First-principles data

formula  method  length of the new tungsten–iodine bond in the first reaction product [angstrom]  Mayer bond order between the newly bonded W and I atoms in the first product  net atomic charge of W in the first product by Hirshfeld partitioning [e]  new H–F bond length in the second product [angstrom]  Mayer bond order (MBO) of the newly formed H–F bond in the second product
protonolysis reaction WF3I3(g) + HI(g) → WF2I4(g) + HF(g)  ωB97X-D3(BJ)  2.61  1.09  0.47  0.93  0.97